Ca-terminated CaTiO₃(010) covered by Au(111) by r2SCAN+rVV10 → metal–substrate distance 2.57 Å
interface between PtSi and Si(111), with interfacial Zn by r2SCAN with HSE06 band edges (remark: this method failed its lab check) → Schottky barrier Φ_n 0.68 eV, Schottky barrier Φ_p 0.44 eV
PbSn0.5Ti0.5O3/SrHfO3 on SrHfO3(001) by a dielectric-dependent hybrid + SOC (remark: this method failed a lab check: barrier for electrons) → CBO (SrHfO₃ − PbSn₀.₅Ti₀.₅O₃) 2.239 eV
B_Si at the Er₃Si₅(0001)/Si(111) interface, impurity sheet density 0.65×10¹⁴ cm⁻² by r²SCAN (remark: another sort of site lies lower; the reference site may not be converged; an idealized interface; this method failed its lab check) → impurity energy at the interface relative to the Si interior -0.41 eV, interface segregation energy with respect to a bulk-like site in Er₃Si₅ -0.06 eV
interface between HfRh₃ and GaN(101̄0) by r²SCAN → γ_int 1.45 J/m2
orthorhombic CaSc₂O₄(001)/cubic AgSbF₆(100) junction by r2SCAN+rVV10 → W_sep 0.85 J/m2, shortest film–substrate distance 2.09 Å, interface dipole 0.55 eV
cubic TaIr₃(111)/orthorhombic PbO(100) interface by r2SCAN+rVV10 with HSE06 band edges (remark: this method failed a lab check: a barrier's change between two metals on one substrate) → Schottky barrier Φ_n 0.48 eV, Schottky barrier Φ_p 2.42 eV
TaB(111) covered by Au(001) by r2SCAN+rVV10 → W_sep 3.21 J/m2, work of adhesion (capped at twice the metal surface energy) 2.79 J/m2, contact angle (CA) 0 °, metal–substrate distance 1.96 Å
Cmcm Fe3Al2Si4(001) on P63/mmc Ta2AlC(0001) by r2SCAN+rVV10 → W_sep 4.69 J/m2, shortest film–substrate distance 2.47 Å, contact potential difference -1.18 eV
In0.8125Ga0.1875Sb/In0.9375Al0.0625As0.25Sb0.75 on In0.8125Ga0.1875Sb(001) by HSE06 + SOC (remark: a layer has next to no gap) → CBO (In₀.₉₃₇₅Al₀.₀₆₂₅As₀.₂₅Sb₀.₇₅ − In₀.₈₁₂₅Ga₀.₁₈₇₅Sb) -0.164 eV, VBO (In₀.₈₁₂₅Ga₀.₁₈₇₅Sb − In₀.₉₃₇₅Al₀.₀₆₂₅As₀.₂₅Sb₀.₇₅) 0.085 eV, computed E_g(In₀.₈₁₂₅Ga₀.₁₈₇₅Sb) 0.087 eV, computed E_g(In₀.₉₃₇₅Al₀.₀₆₂₅As₀.₂₅Sb₀.₇₅) 0.007 eV
S solute in Al at 600 K by r²SCAN → segregation free energy at grain boundaries (ΔF_seg) -1.070 eV, segregation energy at the most favorable site -1.347 eV, solute misfit volume 6.942 Å3
tetragonal ZrO₂(001)/tetragonal Ba₂HfS₄(001) junction by r2SCAN+rVV10 → W_sep 0.82 J/m2, shortest film–substrate distance 2.71 Å, interface dipole 1.80 eV
YSi(111) covered by W(110) by r2SCAN+rVV10 → W_sep 3.42 J/m2, work of adhesion (capped at twice the metal surface energy) 3.42 J/m2, contact angle (CA) 97 °, metal–substrate distance 1.91 Å
cubic K₂PdCl₆(110) with a cubic CdTe(110) overlayer by r2SCAN+rVV10 with HSE06 band edges → VBO (CdTe − K₂PdCl₆) 1.98 eV, CBO (CdTe − K₂PdCl₆) 1.13 eV
hexagonal V₂AlC(0001)/cubic AlAs(110) junction by r2SCAN+rVV10 (remark: this method failed a lab check: work of separation) → W_sep 2.88 J/m2
interface of YInO₃ with CaSnO₃, coherently strained to (001)-oriented YInO₃ by a dielectric-dependent hybrid + SOC → VBO (YInO₃ − CaSnO₃) 1.085 eV, computed E_g(YInO₃) 4.797 eV, computed E_g(CaSnO₃) 4.714 eV